Simulation summary

ωB97M-V//PBE0-D3(BJ) gives the gas-phase reaction SiCl3(NiPr2) → SiCl3(NHiPr) + propene (remark: not checked against measurements) an activation enthalpy at 298 K (one step) of 284.9 kJ/mol, a Gibbs energy of activation at 298 K and 1 bar (one step) of 281 kJ/mol, a Gibbs energy of activation at 500 K and 1 bar (one step) of 279 kJ/mol and a Gibbs energy of activation at 700 K and 1 bar (one step) of 277 kJ/mol.

PBEsol on rescaled r2SCAN geometries gives a freestanding 1.29-nm-thick (100)-oriented thin film of NiAl in Pm-3m (9 atomic planes, Al termination on each side, ordered Cl adsorption on the top surface at 6.1 atoms nm⁻²) (remark: not checked against measurements) an adsorption energy per Cl atom (against ½ Cl2, negative if bound, without zero-point energy) of -2.69 eV.

ωB97M-V//ωB97X-D3(BJ) gives the gas-phase ion-pair dissociation e⁻ + PbS2 → PbS⁺ + S⁻ + e⁻ (remark: not checked against measurements) a thermochemical threshold energy at 0 K of 8.39 eV.

rev-vdW-DF2 gives PF2 adsorbed on Pt(111) a shortest bond from adsorbate P to surface Pt of 2.20 Å and a F-P bond length within the adsorbate of 1.58 Å.

TASK predicts that a vacant O site near the boundary between a nitrided SiO2 film and the polar faces of the 4H polytype of SiC (SiO2/Si-face 4H-SiC(0001) after nitridation, within the amorphous SiO2 layer 4.6 Å from interface 1, bonded neighbors of the site: 2 Si) (remark: one site in one model; the same calculation in HSE06 missed its lab check) has an effective correlation energy U (charge +1) of -0.93 eV and an effective correlation energy U (charge 0) of 4.79 eV.

r²SCAN gives fcc Cu symmetric tilt Σ5 (310)/[001] GB with Mg solute (replacing copper 1.1 Å from the grain-boundary plane, one solute atom for every 0.81 nm²) (remark: this method missed its lab check) a segregation energy from a substitutional site in bulk Cu (negative if bound) of -0.06 eV.

r2SCAN+rVV10 predicts that 4H-SiC(0001), with one H on each top Si atom, after adsorbing 6.1 HF per nm² (surface area of 0.98 nm² per cell) (remark: a rebuilt layer, which a real surface needn't reach; on the hexagonally stacked one of this polytype's two terraces) has a mean Bader charge (added F bonded to 1 Si) of -0.86 e and a mean F-Si bond length (added F bonded to 1 Si) of 1.577 Å.

LAK on r2SCAN geometries predicts that an O atom (bonded to 4 Ga; 2.81 Å from the defect) at interstitial H (charge -1; as a hydroxyl; nearest metals Ga at 2.4 Å, Ga at 2.4 Å, In at 2.5 Å, In at 2.6 Å and Ga at 3.0 Å) in amorphous oxide of In and Ga in the atomic ratio 1:5 (remark: such values missed their lab check; a learned potential made the glass; metals trap two of the electrons, and in HSE06 such forms are almost never as stable as charge +1) has a quadrupole coupling C_Q of ¹⁷O of -3.09 MHz.